Al2 Ga1 Lu2 N5 in #166 by DFT (PBEsol) → K_0 214 GPa
ordered Hf₀.₅Zr₀.₅B₂ in #191 by DFT (PBEsol) → K_0 256 GPa
Ba1 Ga1 Pd1 Sr1 in #160 by hybrid DFT (HSE06) → K_0 18 GPa
CsKS2 in Imm2 by DFT (PBEsol) → K_0 14 GPa
Mo4Rh3Pt in Fmm2 by DFT (PBEsol) → K_0 300 GPa
Mg3 Se2 Te3 Zn2 in #44 by SevenNet-0 (machine-learned potential) → K_0 42 GPa
Mg2 Pt2 Y1 in #139 by DFT (PBEsol) → K_0 99 GPa
Mg2RuIn3 in R-3m by HISS → K_0 83 GPa
Al2 C1 F1 Hf4 in #164 by PET-MAD-S 1.6 (machine-learned potential) → K_0 114 GPa
TaNb in Fd-3m by DFT (r2SCAN) → K_0 187 GPa
PdCo2InSb in P3m1 by DFT (PBEsol) → K_0 148 GPa
Ta3MoW2B6 in C2 by PET-OMat-S (machine-learned potential) → K_0 295 GPa
C4 Nb1 Si1 Ti2 in #156 by MACE-MPA-0 (machine-learned potential) → K_0 153 GPa
Nb5 Ti1 in #12 by hybrid DFT (HSE06) → K_0 170 GPa
CsSnCl2Br in Cm by DFT (PBEsol) → K_0 14 GPa
Br6 Cd1 Li2 Sn1 in #146 by DFT (PBEsol) → K_0 26 GPa